DFT results

DFT-r2SCAN run on Y2ScS4 (I4/mmm) finished: K_0 = 82 GPa
DFT-r2SCAN run on Lu16Pt7Ge8 (Pm) finished: atomic volume = 21.9 Å³ per atom
DFT-r2SCAN run on Ac3GaO (Pm-3m) finished: mass density = 8.85 g/cm³, E_coh per atom = 4.55 eV per atom, D(E_F) = 0.574 per eV per atom
HSEsol run on Ag7MgBeAl7Te16 (P2) finished: mass density = 5.32 g/cm³, energy above the convex hull of competing phases = 24 meV/atom